Simulation summary

formula & space group & system & theory & result \\
\hline
rhombohedral MnNiTi2O6 & #146 & shear strain of +1.12% between the [11-20] and [0001] directions & PBEsol+U & largest on-site spin moment 4.487 μB \\
rhombohedral Mg2SnHgO4 & #160 & at the lattice parameters of Mg2GeHgO4 & PBE+D3(BJ) & average distance from each atom to its closest neighbor 2.106 Å; mean bond length between the Sn site and its 6 nearest neighbours 2.151 Å \\
Ba$_{2}$PbNb$_{3}$O$_{9}$ & P4/mmm, tetragonal & - & DFT (PBEsol) & mass per unit volume 7.471 g/cm3; average distance from each atom to its closest neighbor 2.196 Å; lattice parameter a 4.056 Å; c-axis length 12.22 Å; mean bond length between the Nb site and its 6 nearest neighbours 2.031 Å \\
FeCoPtNi & Pmmm & - & DFT (PBEsol) & lattice parameter a 3.588 Å; lattice parameter b 3.606 Å; c-axis length 3.682 Å; mass per unit volume 12.84 g/cm3; average distance from each atom to its closest neighbor 2.544 Å; shortest Co–neighbor distance in the first coordination shell 2.544 Å \\